When TiGa2AlP4 (space group Pm) is calculated with PET-OMat-S (machine-learned potential), the formation energy from the elements is -0.4 eV per atom.

We ran GGA-PBEsol on a nanosheet of Ga4SeS3 (uniaxially strained in-plane by -0.8%, normal to a shortest lattice vector) (remark: doubtful) and found that its ionization potential (IP) is 6.2 eV.